First-principles data

[hybrid DFT (HSE06)] an N dangling bond (backed by two Si) near the interface of Si3N4 on the polar faces of Al0.25Ga0.75N, 2.4 Å into the amorphous Si3N4 from interface 2, the N face, (000-1), of Al0.25Ga0.75N against Si3N4, total charge 0, reaction: N• + H2 → N-H + H (remark: one path at one site in one model; not checked against measurements): reaction energy for infinitely separated reactants and products = 0.34 eV
[DFT (r2SCAN)] N on the Si site near the interface of Si₄O₅N₂ on Si(001), in the silicon, 3.9 Å away from interface 1 (remark: one site in one model; the same calculation in HSE06 missed its lab check): thermodynamic transition level ε(0/-1) relative to the Si valence band maximum = 0.68 eV
[DFT (r2SCAN)] amorphous-phase Ga₂O₃, O atom (neighbours Ga at 1.75 Å (which has 4 O), Ga at 1.80 Å (4 O); 2.48 Å from the defect) at an O vacancy holding two H (charge 0; as two H on metals; the missing O was bonded to 3 Ga; nearest metals Ga at 1.9 Å, Ga at 2.2 Å, Ga at 2.6 Å, Ga at 2.7 Å and Ga at 2.9 Å) (remark: not checked against measurements; a learned potential made the glass; with the core hole its sign may differ): ΔE_B(O 1s, initial state) with respect to the pristine-film O average = -0.96 eV, initial-state O 1s core-level shift (CLS) from the same atom's binding energy in the pristine structure = -1.41 eV
[r2SCAN+rVV10] α-cristobalite SiO2(101) with 4.9 single silanols per nm², band of the Si-O stretch of OH bonded to Si (the higher in wavenumber of 2 such; one mode per cell) at the reacting site after the step O-SiH3* + H2O → O-SiH2(OH)* + H2 (earlier: SiH3(NiPr2) binds at O-H and loses NiPr2 as HNiPr2), 1.6 nm² cell (remark: the product may have lower forms): average length of the stretching bonds = 1.616 angstrom, Cartesian force constant of the bonded pair projected onto the bond axis = 28.1 eV/Å², weight of the assigned motion in the band = 79 %
[HSE06 ΔSCF] amorphous HfO2 on amorphous InGaZnO4, Hf atom (bonded to 5 O at 1.98 to 2.17 Å and 1 F at 2.72 Å; bonded to the added F; 0.9 Å into the amorphous HfO2 from the interface) at an O vacancy with added F (charge +1; 0.9 Å into the amorphous InGaZnO4 from the interface) in a stack (remark: atoms' shifts narrowly missed their lab check; one small model of the interface; includes a wider rearrangement of the stack; the frozen core made Hf's shifts 21% too large in test molecules): Hf 4f chemical shift from the average binding energy in the bulk-like region of the amorphous HfO₂ in the absence of the defect = 0.26 eV
[binary-encounter-Bethe (BEB) theory on G0W0 levels//ωB97X-D3(BJ)] gaseous NbF5(NMe3), name: pentafluoro(trimethylamine)niobium (remark: not checked against measurements): electron-impact TICS at 12 eV = 0.0339 Å², electron-impact TICS at 15 eV = 0.535 Å², electron-impact TICS at 20 eV = 4.07 Å², electron-impact TICS at 30 eV = 10.5 Å², electron-impact TICS at 50 eV = 17.0 Å², electron-impact TICS at 70 eV = 19.4 Å²
[scalar-relativistic r2SCAN] Lu–Hg pair (neutral atoms, isolated), lowest electronic state found, head-on collision, vs. center-of-mass energy (remark: not checked against measurements): minimum interatomic separation R_min in a collision at 1000 eV = 0.769 angstrom, minimum interatomic separation R_min in a collision at 3000 eV = 0.583 angstrom
[PBEsol on r2SCAN geometries] Bi on Mo's site in amorphous Mo2C, mean over sites (remark: not checked against measurements; a learned potential made the glass; some hops end in hardly any well; some hops differ from the host atom's; only 2 sites gave a value; sites were chosen for an easy hop of the host's atom): ΔE_a vs Mo self-diffusion, vacancy hop (barrier difference − binding) = -1.55 eV
[HSE06-D3(BJ)//r2SCAN+rVV10] clean (10-10)-oriented AlN surface, reaction C3H8(g) → CH(CH3)2* + H* (dissociative adsorption; CH(CH3)2 goes to the Al atom and H to the N atom) at two top atoms that face each other across a trough (bare Al and bare N), A_cell = 1.23 nm² (remark: r2SCAN+rVV10 missed its lab check on barriers): intrinsic activation energy (adsorbed state to transition state) = 0.59 eV, barrier height measured from the separated reactants = -0.11 eV, energy barrier in the reverse direction = 1.10 eV, overall energy barrier (largest rise from any state to a subsequent one) = 0.59 eV
[r2SCAN+rVV10] bare NiSi(010), in the setting Pnma, whose b is the shortest axis, surface Si atom (bonded to 4 Ni and Si, and to C of the adsorbate; 0.1 Å above the adsorbate-free surface's top heavy atom; one of 2 alike) beside intact adsorbed CpH, coverage 0.89 per nm² (remark: the thin slab distorts; the surface is metastable, as it has a lower form): distance from Si to its nearest bonded Ni neighbour = 2.28 angstrom, length of the longest silicon–nickel bond = 2.40 angstrom, Si–Si bond length = 2.45 angstrom, interatomic distance of the Si-C bond (substrate to adsorbate) = 1.91 angstrom
[r2SCAN+rVV10] (110)-oriented rutile GeO₂ with a bare surface, reaction Ge* + 2 AlCl3(g) → [2 Al in Ge's place, with 2 Cl adsorbed]* + GeCl4(g) at a top Ge atom (originally bonded to 5 O), 1.43 nm² slab cell (remark: not checked against measurements; sensitive to the slab's thickness; the new atom lies far from the old one's site): ΔE_rxn of the conversion = -4.91 eV
[DFT (r2SCAN)] InP (indium monophosphide) (F-43m, cubic), recoiling P atom, E_PKA = 14.3 eV, one run, T = 0 K, 144 atoms, CN = 4 (In), initial velocity along [-0.2 -1 -0.57], 29° off the PKA→bonded neighbor vector, impact parameter b = 1.2 Å to In 2.2 Å ahead (remark: not checked against measurements): excess potential energy ΔE_pot over the pristine lattice at the trajectory's highest-energy snapshot = 12.18 eV